With r2SCAN+rVV10, we obtain for a shorted PbTiO3-based FeCAP (P4mm phase, (001) orientation) with Pt(001) electrodes (25 cation planes thick, ending in PbO, fcc Pt strained to fit the film, abrupt single-domain model, planes counted from the interface that the polarization points away from) (remark: not checked against measurements) a density of states at the Fermi level in cation plane 13 of 6.1e-09 per eV per cation, a density of states at the Fermi level in cation plane 14 of 6.3e-09 per eV per cation, a density of states at the Fermi level in cation plane 15 of 1.6e-08 per eV per cation, a density of states at the Fermi level in cation plane 16 of 7.9e-08 per eV per cation, a density of states at the Fermi level in cation plane 17 of 1.8e-07 per eV per cation and a density of states at the Fermi level in cation plane 18 of 1.3e-06 per eV per cation.